Formula  System  Method  Remark  Δ(E_vac − E_VBM) relative to the bare film (bulk VBM, mean of the two faces) [eV]
vacuum-separated Hf₀.₅Zr₀.₅O₂ (101) slab containing 8 cation planes and constructed from the non-centrosymmetric orthorhombic structure (space group Pca2_1)  c-axis polarization, plane-by-plane Hf/Zr alternation, 2 extra F⁻ on the + surface and as many F in place of O on the − surface per 37 Å² cell  r²SCAN+rVV10  not checked against measurements; the bare film is only metastable; it may have no barrier to the lower form; only metastable  0.06